PET-OMat-S+D3(BJ) (machine-learned potential) run on rhombohedral Cd2AsBr in R3m finished: lowest optical phonon at the zone centre (negative if imaginary) = 29.17 cm⁻¹
LDA run on trigonal barium strontium oxide BaSr2O3 in P-3m1, P-3m1 chemical order, 17% hetero-pairs (remark: doubtful: it includes the strain energy of another functional's geometry) finished: energy relative to the P-3m1 order with 33% unlike pairs = 0.233 meV/atom